First-principles data

freestanding (011)-oriented ZrO2 thin film 8 cation layers thick, cut from the ferroelectric orthorhombic Pca2_1 phase, P ∥ c, 1 × (O → NH) per face, 38 Å² cell; one-shot HSE06 on r²SCAN+rVV10 orbitals and geometries (remark: this method missed its lab check; it may have no barrier to the lower form; sensitive to the arrangement of H; only metastable; the k-mesh can miss a band edge); bulk-referenced ionization potential of the positively polarized surface: 6.33 eV; bulk-referenced ionization potential of the negatively polarized surface: 7.40 eV
freestanding (100)-oriented Hf0.5Zr0.5O2 thin film 6 cation layers thick, cut from the ferroelectric orthorhombic Pca2_1 phase, P along c, Hf/Zr alternating planes, 1×2, bare, 2×In_Hf and 1×V_O per 51 Å² cell, dopants in the top cation layer at the undoped film's lower-vacuum-level face; one-shot HSE06 on r²SCAN+rVV10 orbitals and geometries (remark: not checked against measurements; the doped film is only metastable; the k-mesh can miss a band edge); E_vac − E_VBM at the face with the higher vacuum level before doping: 8.36 eV; E_vac − E_VBM at the face with the lower vacuum level before doping: 8.00 eV; electron affinity on the side that had the higher vacuum level in the undoped film: 4.44 eV; χ, face with the lower vacuum level pre-doping: 4.08 eV; calculated bandgap (counting any surface states): 3.92 eV